According to r2SCAN+rVV10//rev-vdW-DF2, the reaction CH3N(CH2)CH3* → CH3N(CH)CH3* + H* on Al-terminated D023-ZrAl3(110) (remark: the same calculation in rev-vdW-DF2 missed its lab check) has a reaction barrier measured from the adsorbed reactant of 1.47 eV.
At the r2SCAN+rVV10//rev-vdW-DF2 level, the reaction Ni(Me-amd)* → Ni(CH3NC(CH3)NCH2)* + H* on Ni/Si-terminated NiSi(010) (axes b < a < c) (Me-amd: N,N'-dimethylacetamidinate) (remark: the same calculation in rev-vdW-DF2 missed its lab check) shows a reaction barrier measured from the adsorbed reactant of 1.28 eV.
According to r2SCAN+rVV10//rev-vdW-DF2, RuCl₂(CO)₃* → RuCl(CO)₃* + Cl* on Ru(0001) precovered with 9.8 H/nm² (surface cell area 1.02 nm²) (remark: the same calculation in rev-vdW-DF2 missed its lab check on clean surfaces' barriers) has a reaction barrier measured from the adsorbed reactant of 0.07 eV, an apparent activation barrier, referenced to the gas-phase reactant of -4.04 eV and a transition-state energy relative to that on the clean surface, both referenced to the gas phase of 1.31 eV.
According to optB88-vdW//rev-vdW-DF2, the reaction Al(CH3CH(CH2)CH3)3I* → Al(CH3CH(CH2)CH3)2I* + CH3CH(CH2)CH3* on Al/Cu-terminated θ-CuAl2(101) (remark: the same calculation in rev-vdW-DF2 missed its lab check; an earlier saddle may be higher; only an estimate, as no saddle converged) has a reaction barrier measured from the adsorbed reactant of 0.35 eV.
According to r2SCAN+rVV10//rev-vdW-DF2, the fragmentation of surface-bound Ni(CH₃CH(CH₃)NC(CH₃)NC(CH₃)CH₃) into adsorbed atomic nickel and adsorbed CH₃CH(CH₃)NC(CH₃)NC(CH₃)CH₃ on the aluminum-terminated NiAl(100) facet (remark: the same calculation in rev-vdW-DF2 missed its lab check; an earlier saddle may be higher) has a reaction barrier measured from the adsorbed reactant of 1.27 eV.
At the optB88-vdW//rev-vdW-DF2 level, the reaction AlH(Cp)* → Al(Cp)* + H* on Al/Cu-terminated η2-CuAl(001) (axes b < c < a) (remark: the same calculation in rev-vdW-DF2 missed its lab check) shows a reaction barrier measured from the adsorbed reactant of 0.44 eV.
At the r2SCAN+rVV10//rev-vdW-DF2 level, the reaction Ti(CH3)2Cp2* → Ti(CH3)Cp2* + CH3* on Si-terminated C54-TiSi2(111) precovered with 17.6 Ti per nm² (surface cell area 1.82 nm²) (remark: the same calculation in rev-vdW-DF2 missed its lab check on clean surfaces' barriers; the program warned about an electronic state; it may split as it lands; a lower path, on which other bonds change too, may exist; only an estimate, as no saddle converged) shows a reaction barrier measured from the adsorbed reactant of 0.45 eV.
At the optB88-vdW//rev-vdW-DF2 level, the reaction Ir(Me-amd)(CO)2* → Ir(CO)2* + Me-amd* on Ir(111) precovered with 5.6 CO per nm² (1.61 nm² cell, Me-amd: N,N'-dimethylacetamidinate) (remark: the same calculation in rev-vdW-DF2 missed its lab check on clean surfaces' barriers; a lower path may have been missed; DFT didn't follow the whole path) shows a reaction barrier measured from the adsorbed reactant of 0.84 eV and an apparent activation barrier, referenced to the gas-phase reactant of -1.69 eV.
At the rev-vdW-DF2 level, HCHO* dissociation to HCO* and H* on Rh(111) with 1.9 preadsorbed methylcyclopentadienyl groups per nm² (surface cell area 1.57 nm²) (remark: this method missed its lab check on clean surfaces' barriers) shows a reaction barrier measured from the adsorbed reactant of 0.06 eV and an Ea,rev (from separately adsorbed products) of 0.63 eV.
According to rev-vdW-DF2, the HfSi(210) surface reaction C₂H₄* → CH₂CH* + H* (Si-terminated slab, cell edges b < c < a) (remark: this method missed its lab check) has a reaction barrier measured from the adsorbed reactant of 0.74 eV and an apparent activation barrier, referenced to the gas-phase reactant of -0.09 eV.
According to RPBE//rev-vdW-DF2, SiHI₂* dissociation to SiI₂* and H* on Mo/Si-terminated t-MoSi₂(110) has a reaction barrier measured from the adsorbed reactant of 0.84 eV.
According to optB88-vdW//rev-vdW-DF2, SiH₄* → SiH₃* + H* on F-precovered, Si-terminated NbSi₂(101̄2) (16.3 F/nm²) (surface cell area 1.53 nm²) (remark: the same calculation in rev-vdW-DF2 missed its lab check on clean surfaces' barriers; the surface itself rearranges; it may split as it lands; the layer has a lower arrangement that the search missed; the layer rearranges into a higher form than its reference, and a lower one may exist; may include a further rebuilding of the surface) has a reaction barrier measured from the adsorbed reactant of 1.68 eV.
According to r2SCAN+rVV10//rev-vdW-DF2, the reaction SiClOC(CH₃)(CHC(CH₃)(O))* → SiOC(CH₃)(CHC(CH₃)(O))* + Cl* at the Sc/Si-terminated ScSi(010) surface, with lattice constants c < a < b (remark: the same calculation in rev-vdW-DF2 missed its lab check) has a reaction barrier measured from the adsorbed reactant of 0.06 eV.
At the optB88-vdW//rev-vdW-DF2 level, CH₃CH₂I* → CH₃CHI* + H* on Mo(110) precovered with 10.7 F/nm² (surface cell area 1.12 nm²) (remark: the same calculation in rev-vdW-DF2 missed its lab check on clean surfaces' barriers; the layer has a lower arrangement that the search missed; the layer rearranges into a higher form than its reference, and a lower one may exist) shows a reaction barrier measured from the adsorbed reactant of 1.28 eV.
At the rev-vdW-DF2 level, the surface reaction RuH(PF₃)₂_ads → RuH(PF₃)_ads + PF₃_ads at the Al/Ru-terminated (110) surface of RuAl (remark: this method missed its lab check) shows a reaction barrier measured from the adsorbed reactant of 0.31 eV.
At the r2SCAN+rVV10//rev-vdW-DF2 level, the reaction Co(Me-amd)2* → Co(CH3NC(CH3)NCH2)(Me-amd)* + H* on Co/Si-terminated CoSi(100) precovered with 2.6 Me-amd per nm² (1.56 nm² cell, Me-amd: N,N'-dimethylacetamidinate) (remark: the same calculation in rev-vdW-DF2 missed its lab check on clean surfaces' barriers; the surface itself rearranges; the energy of spin polarization is rev-vdW-DF2's; the layer rearranges into a higher form than its reference, and a lower one may exist; the slab's lower magnetic state isn't used; may be bound too weakly, as this method favours another spin) shows a reaction barrier measured from the adsorbed reactant of 0.69 eV.
At the r2SCAN+rVV10//rev-vdW-DF2 level, *CH₂CHC → *CHCHC + *H over Pt(111) (remark: the same calculation in rev-vdW-DF2 missed its lab check) shows a reaction barrier measured from the adsorbed reactant of 1.00 eV.
At the r2SCAN+rVV10//rev-vdW-DF2 level, Mo(NH₃)(PF₃)* dissociation to Mo(NH₃)* + PF₃* on β-Mo₂N(001) (Mo/N termination) (remark: the same calculation in rev-vdW-DF2 missed its lab check; only an estimate, as no saddle converged) shows a reaction barrier measured from the adsorbed reactant of 0.02 eV.
According to RPBE//rev-vdW-DF2, SiH₂I₂* → SiH₂I* + I* on Ru/Si-terminated RuSi(110) (CsCl-type) with 5.1 I per nm² already adsorbed (surface cell area 0.97 nm²) (remark: the barrier may be too low, as DFT didn't follow the whole path; the reactant is unbound in this method, so this means little) has a reaction barrier measured from the adsorbed reactant of 1.11 eV.
According to rev-vdW-DF2, cyclo[CH(SiH₂)CHCHCHCH]* ⟶ (Cp)* + SiH₂* on Mo₅Si₃(110) with Si termination (remark: this method missed its lab check) has a reaction barrier measured from the adsorbed reactant of 0.99 eV.
At the optB88-vdW//rev-vdW-DF2 level, the reaction Hf(MeCp)(NH3)* → Hf(MeCp)(NH2)* + H* on Hf/N-terminated HfN(100) (remark: the same calculation in rev-vdW-DF2 missed its lab check; the barrier may be too low, as DFT didn't follow the whole path) shows a reaction barrier measured from the adsorbed reactant of 0.26 eV.